Calculated properties

Calculations on a neutral Pb-on-Au antisite in Au2Pb (I41/amd) (under -0.8% of biaxial strain in the (001) plane, 24-atom cell) with PBEsol yield an average outward displacement of the defect's nearest neighbors of 0.087 angstrom and a largest displacement of a host atom of 0.158 angstrom.